With rev-vdW-DF2, we obtain for the surface reaction AlH_ad → Al_ad + H_ad on the Al termination of Al3Ta(110) a Al-H distance in the transition state (breaking bond) of 2.36 Å, a magnitude of the transition state's imaginary frequency (rigid slab) of 254 cm-1, a net Bader charge on the adsorbate in the transition state of -0.55 e and a zero-point correction to the forward barrier of -0.03 eV.